{"formula": "Zr8Au (101) surface", "sg": "I4/mmm", "case": "d_slab = 11.6 Å", "xc": "mBEEF", "remark": "doubtful: it includes the strain energy of another functional's geometry", "surface energy [J/m2]": 1.60}
{"formula": "RbLiTeCl6", "sg": "P312", "case": "(11-20) surface, 9.9 Å film", "xc": "optB88-vdW", "remark": "doubtful: it includes the strain energy of another functional's geometry", "surface energy [J/m2]": 0.41}